Computed values

formula & case & functional & remark & result \\
\hline
H-transfer step from adsorbed CHC(O)CC(C)O to the Mo(321) surface, CHC(O)CC(C)O* → CC(O)CC(C)O* + H* & - & rev-vdW-DF2 & - & C-H distance in the transition state (breaking bond) 1.64 Å; magnitude of the transition state's imaginary frequency (rigid slab) 1068 cm-1; net Bader charge on the adsorbate in the transition state -3.55 e; zero-point correction to the forward barrier -0.18 eV \\
surface reaction CH3CNCH3(ads) + O(ads) → CH3NCCH2(ads) + OH(ads) on Cu(111) & - & rev-vdW-DF2 & - & C-H distance in the transition state (breaking bond) 1.45 Å; H-O distance in the transition state (forming bond) 1.22 Å; magnitude of the transition state's imaginary frequency (rigid slab) 1364 cm-1; net Bader charge on the adsorbate in the transition state -1.28 e; zero-point correction to the forward barrier -0.14 eV \\
the reaction Sc(Me-amd)Cp2* → Sc(cyclo[CCHCHCHCH])(Me-amd)(Cp)* + H* on Al/Sc-terminated Al3Sc(111) & Me-amd: N,N'-dimethylacetamidinate & rev-vdW-DF2 & a lower path, on which other bonds change too, may exist & C-H distance in the transition state (breaking bond) 1.65 Å; magnitude of the transition state's imaginary frequency (rigid slab) 760 cm-1; net Bader charge on the adsorbate in the transition state -1.03 e; zero-point correction to the forward barrier -0.25 eV \\
H-transfer step from adsorbed CH2C(O)CCHCHC to the Rh(211) surface, CH2C(O)CCHCHC* → CHC(O)CCHCHC* + H* & - & rev-vdW-DF2 & - & C-H distance in the transition state (breaking bond) 1.57 Å; magnitude of the transition state's imaginary frequency (rigid slab) 766 cm-1; net Bader charge on the adsorbate in the transition state -0.99 e; zero-point correction to the forward barrier -0.16 eV \\
reaction Ir(acac)(CO)2* + O* → Ir(CH3C(O)CC(CH3)O)(CO)2* + OH* on Ir(111) precovered with 7.4 O per nm² & 1.61 nm² cell, acac: acetylacetonate & rev-vdW-DF2 & - & C-H distance in the transition state (breaking bond) 1.53 Å; H-O distance in the transition state (forming bond) 1.15 Å; magnitude of the transition state's imaginary frequency (rigid slab) 985 cm-1; net Bader charge on the adsorbate in the transition state -0.58 e; zero-point correction to the forward barrier -0.18 eV \\
the reaction Ru(PhEt)(chd)* + O* → Ru(cyclo[CH2CHCHCHCHCH])(PhEt)* + OH* on Ru(0001) precovered with 7.5 O per nm² & 1.59 nm² cell, PhEt: ethylbenzene, chd: 1,3-cyclohexadiene & rev-vdW-DF2 & - & C-H distance in the transition state (breaking bond) 1.40 Å; H-O distance in the transition state (forming bond) 1.21 Å; magnitude of the transition state's imaginary frequency (rigid slab) 1337 cm-1; net Bader charge on the adsorbate in the transition state -0.02 e; zero-point correction to the forward barrier -0.09 eV \\
scission of CH3OH* into CH2OH* and H* on Si-terminated MnP-type RhSi(011) (cell axes ordered b < a < c) & - & rev-vdW-DF2 & - & C-H distance in the transition state (breaking bond) 1.60 Å; magnitude of the transition state's imaginary frequency (rigid slab) 863 cm-1; net Bader charge on the adsorbate in the transition state -0.21 e; zero-point correction to the forward barrier -0.17 eV \\
the reaction cyclo[C(CHCH3)CHCHCHCH]* → cyclo[C(CHCH3)CCHCHCH]* + H* on Si-terminated NiSi2(111) & - & rev-vdW-DF2 & - & C-H distance in the transition state (breaking bond) 1.56 Å; magnitude of the transition state's imaginary frequency (rigid slab) 1142 cm-1; net Bader charge on the adsorbate in the transition state -1.57 e; zero-point correction to the forward barrier -0.17 eV \\
reaction Rh(acac)3* → Rh(CH3C(O)CC(CH3)O)(acac)2* + H* on Al/Rh-terminated RhAl(110) & acac: acetylacetonate & rev-vdW-DF2 & - & C-H distance in the transition state (breaking bond) 1.75 Å; magnitude of the transition state's imaginary frequency (rigid slab) 778 cm-1; net Bader charge on the adsorbate in the transition state -1.25 e; zero-point correction to the forward barrier -0.15 eV \\
reaction Ta(N(CH3)2)* → Ta(CH3NCH2)* + H* on Si-terminated TaSi2(10-12) & - & rev-vdW-DF2 & the barrier may be too low, as DFT didn't follow the whole path & C-H distance in the transition state (breaking bond) 1.75 Å; magnitude of the transition state's imaginary frequency (rigid slab) 804 cm-1; net Bader charge on the adsorbate in the transition state 0.54 e; zero-point correction to the forward barrier -0.17 eV \\
reaction CHNH2* → CNH2* + H* on Si-terminated ZrSi2(021) (axes c < a < b) & - & rev-vdW-DF2 & - & C-H distance in the transition state (breaking bond) 1.59 Å; magnitude of the transition state's imaginary frequency (rigid slab) 1173 cm-1; net Bader charge on the adsorbate in the transition state -1.32 e; zero-point correction to the forward barrier -0.16 eV \\
cyclo[C(CH2CH3)CH2CH2CH2CH]* → cyclo[C(CH2CH3)CH2CH2CHCH]* + H* on CsCl-type RuSi(110) with mixed Ru/Si termination & - & rev-vdW-DF2 & - & C-H distance in the transition state (breaking bond) 1.67 Å; magnitude of the transition state's imaginary frequency (rigid slab) 712 cm-1; net Bader charge on the adsorbate in the transition state -0.24 e; zero-point correction to the forward barrier -0.15 eV \\
reaction Ti(C6H6)* → Ti(cyclo[CCHCHCHCHCH])* + H* on Al-terminated γ-TiAl(110) & - & rev-vdW-DF2 & - & C-H distance in the transition state (breaking bond) 1.71 Å; magnitude of the transition state's imaginary frequency (rigid slab) 1161 cm-1; net Bader charge on the adsorbate in the transition state -0.63 e; zero-point correction to the forward barrier -0.21 eV \\
H-transfer step from adsorbed CH3CH(CH2)NC to the Ni(111) surface, CH3CH(CH2)NC* → CH3C(CH2)NC* + H* & - & rev-vdW-DF2 & - & C-H distance in the transition state (breaking bond) 1.42 Å; magnitude of the transition state's imaginary frequency (rigid slab) 737 cm-1; net Bader charge on the adsorbate in the transition state -0.72 e; zero-point correction to the forward barrier -0.16 eV \\
the reaction CH3N(CH2)CH3* → CH3N(CH)CH3* + H* on Co(0001) & - & rev-vdW-DF2 & - & C-H distance in the transition state (breaking bond) 1.64 Å; magnitude of the transition state's imaginary frequency (rigid slab) 826 cm-1; net Bader charge on the adsorbate in the transition state -0.33 e; zero-point correction to the forward barrier -0.15 eV \\